PET-OMat-S (machine-learned potential) predicts that La4Ni2Zn2BC in I4/mmm has a maximum phonon frequency at Γ (simulation cell) of 743.7 cm⁻¹.

PET-OMat-S (machine-learned potential) gives HgSe in P4_2/mnm, No. 136 a maximum phonon frequency at Γ (simulation cell) of 164.3 cm⁻¹.

r2SCAN predicts that MgNiO2 in Pmmm, No. 47 (-3% uniaxial strain parallel to [001]) has a maximum phonon frequency at Γ (simulation cell) of 601.0 cm⁻¹, a maximum local spin moment of 1.569 μ_B, a ΔE vs. the undeformed cell of 9.124 meV/atom and a uniaxial stress (+ tensile, − compressive) of -11.30 GPa.

vdW-DF2 gives In2BiPO8 in Immm, No. 71 a maximum phonon frequency at Γ (simulation cell) of 673.6 cm⁻¹.

PBEsol predicts that LaInTe2 in R3m has a maximum phonon frequency at Γ (simulation cell) of 131.9 cm⁻¹.

r2SCAN gives BaSrBi2O2Se3 in Cm, No. 8 a maximum phonon frequency at Γ (simulation cell) of 548.7 cm⁻¹ and a ΔH_mix relative to Sr2Bi2O2Se3 (C2/m) and Ba2Bi2O2Se3 (C2/m) of 4.573 meV/atom.

PET-OMat-S (machine-learned potential) predicts that RhCd2Zn3 in P4/mmm, No. 123 has a maximum phonon frequency at Γ (simulation cell) of 208.3 cm⁻¹.

EAM (force field) predicts that W5Cu in Cmmm, No. 65 has a maximum phonon frequency at Γ (simulation cell) of 235.8 cm⁻¹.

PET-OMat-S (machine-learned potential) gives WCo3 in I4/mmm, No. 139 a maximum phonon frequency at Γ (simulation cell) of 251.6 cm⁻¹.

MACE-MPA-0 (machine-learned potential) predicts that PbTe in P6_3/mmc, No. 194 has a maximum phonon frequency at Γ (simulation cell) of 99.83 cm⁻¹.

PBEsol predicts that Ta2O5 in Pmmn, No. 59 (-1.6% equibiaxial strain in (100)) has a maximum phonon frequency at Γ (simulation cell) of 1025 cm⁻¹, a ΔE vs. the undeformed cell of 9.696 meV/atom and an average in-plane stress (tensile positive) of -7.561 GPa.

r2SCAN predicts that CdHgZn4Se2Te4 in P2, No. 3 has a maximum phonon frequency at Γ (simulation cell) of 200.7 cm⁻¹.